Computed values

* BaSP2O8 (C2/m): MS0 formation energy per atom -2.0 eV/atom
* Mg4In3Cd (P4/mmm, no. 123): r2SCAN formation energy per atom -0.1 eV/atom
* Fe12Mn3Ni (Pm-3m, no. 221): HSE06 (remark: doubtful: it includes the strain energy of another functional's geometry) formation energy per atom 0.1 eV/atom
* Ti2NiSi2 (P4/mbm, no. 127): TM formation energy per atom -0.9 eV/atom